zincblende magnesium sulfide by r²SCAN (remark: signs depend on the cell's orientation) -> e14 component of the piezoelectric stress tensor 0.30 C/m²
B4CeClH2O8 (No. 9) by r²SCAN+U and HSE06 (remark: signs depend on the cell's orientation) -> e31 component of the piezoelectric stress tensor -0.03 C/m², e32 component of the piezoelectric stress tensor -0.12 C/m², e33 component of the piezoelectric stress tensor 0.15 C/m², e35 component of the piezoelectric stress tensor -0.03 C/m²
BiO4Te (No. 5) by r²SCAN (remark: signs depend on the cell's orientation) -> e14 component of the piezoelectric stress tensor 1.35 C/m², e16 component of the piezoelectric stress tensor -2.97 C/m², e21 component of the piezoelectric stress tensor -0.98 C/m², e22 component of the piezoelectric stress tensor -1.31 C/m², e23 component of the piezoelectric stress tensor -0.87 C/m², e25 component of the piezoelectric stress tensor -0.25 C/m²
ZnSiAsP (Cc) by r²SCAN (remark: signs depend on the cell's orientation) -> e11 component of the piezoelectric stress tensor -0.08 C/m², e12 component of the piezoelectric stress tensor -0.01 C/m², e13 component of the piezoelectric stress tensor -0.02 C/m², e15 component of the piezoelectric stress tensor 0.04 C/m², e24 component of the piezoelectric stress tensor -0.03 C/m², e26 component of the piezoelectric stress tensor 0.01 C/m²
C3H5N5O3Zn (Cc) by r²SCAN+rVV10 and r²SCAN (remark: signs depend on the cell's orientation) -> e11 component of the piezoelectric stress tensor -0.07 C/m², e12 component of the piezoelectric stress tensor -0.07 C/m², e13 component of the piezoelectric stress tensor 0.06 C/m², e15 component of the piezoelectric stress tensor 0.04 C/m², e24 component of the piezoelectric stress tensor -0.06 C/m², e26 component of the piezoelectric stress tensor -0.12 C/m²
ordered Mg0.25Hg0.5Cd0.25Te (No. 121) by r²SCAN+rVV10 and r²SCAN (remark: signs depend on the cell's orientation) -> e14 component of the piezoelectric stress tensor 0.09 C/m², e36 component of the piezoelectric stress tensor 0.13 C/m²
BaCl2 (P-62m) by r²SCAN+rVV10 and r²SCAN (remark: signs depend on the cell's orientation) -> e11 component of the piezoelectric stress tensor -0.40 C/m²
Ag2BeS4Sn (No. 82) by r²SCAN (remark: signs depend on the cell's orientation) -> e14 component of the piezoelectric stress tensor 0.35 C/m², e15 component of the piezoelectric stress tensor -0.01 C/m², e31 component of the piezoelectric stress tensor 0.06 C/m², e36 component of the piezoelectric stress tensor 0.11 C/m²
FNa5O16Si4Tm4 (No. 82) by r²SCAN (remark: signs depend on the cell's orientation) -> e14 component of the piezoelectric stress tensor -0.07 C/m², e15 component of the piezoelectric stress tensor -0.01 C/m², e31 component of the piezoelectric stress tensor -0.35 C/m², e36 component of the piezoelectric stress tensor -0.05 C/m²
In5P3S3 (No. 25) by r²SCAN+rVV10 and r²SCAN (remark: signs depend on the cell's orientation) -> e15 component of the piezoelectric stress tensor -0.13 C/m², e24 component of the piezoelectric stress tensor -0.31 C/m², e31 component of the piezoelectric stress tensor 0.11 C/m², e32 component of the piezoelectric stress tensor -0.12 C/m², e33 component of the piezoelectric stress tensor 0.03 C/m²
15R-SiC (R3m) by r²SCAN (remark: signs depend on the cell's orientation) -> e15 component of the piezoelectric stress tensor 0.02 C/m², e22 component of the piezoelectric stress tensor -0.01 C/m², e31 component of the piezoelectric stress tensor -0.02 C/m², e33 component of the piezoelectric stress tensor 0.07 C/m²
ordered Cd0.5Zn0.5Te0.75Se0.25 (No. 5) by r²SCAN+rVV10 and r²SCAN (remark: signs depend on the cell's orientation) -> e14 component of the piezoelectric stress tensor 0.01 C/m², e16 component of the piezoelectric stress tensor -0.05 C/m², e21 component of the piezoelectric stress tensor -0.06 C/m², e22 component of the piezoelectric stress tensor -0.02 C/m², e23 component of the piezoelectric stress tensor 0.04 C/m², e25 component of the piezoelectric stress tensor 0.04 C/m²
Co2O9Sr3Ta (No. 5) by r²SCAN+U and HSE06 (remark: signs depend on the cell's orientation) -> e14 component of the piezoelectric stress tensor -1.00 C/m², e16 component of the piezoelectric stress tensor -2.49 C/m², e21 component of the piezoelectric stress tensor 0.10 C/m², e22 component of the piezoelectric stress tensor -0.12 C/m², e23 component of the piezoelectric stress tensor 0.23 C/m², e25 component of the piezoelectric stress tensor 0.32 C/m²
Ag2BaSSe3Sn (No. 1) by r²SCAN+rVV10 and r²SCAN (remark: signs depend on the cell's orientation) -> e11 component of the piezoelectric stress tensor 0.23 C/m², e12 component of the piezoelectric stress tensor -0.04 C/m², e13 component of the piezoelectric stress tensor -0.06 C/m², e14 component of the piezoelectric stress tensor -0.01 C/m², e15 component of the piezoelectric stress tensor -0.05 C/m², e16 component of the piezoelectric stress tensor 0.04 C/m²
germanium difluoride (GeF2) (No. 19) by r²SCAN+rVV10 and r²SCAN (remark: signs depend on the cell's orientation) -> e14 component of the piezoelectric stress tensor 0.28 C/m², e25 component of the piezoelectric stress tensor 0.18 C/m², e36 component of the piezoelectric stress tensor 0.55 C/m²
Cu3Sb4Tb3 (No. 220) by r²SCAN (remark: signs depend on the cell's orientation) -> e14 component of the piezoelectric stress tensor -0.69 C/m²